Simulation summary

With DFT (PBEsol), we obtain for Sr2Bi3 (space group Pnna) (r2SCAN structure, axes c < b < a) (remark: without dispersion, so weakly bound layers or chains may lie too far apart) an average Fermi velocity of 6.19 ×10⁵ m/s.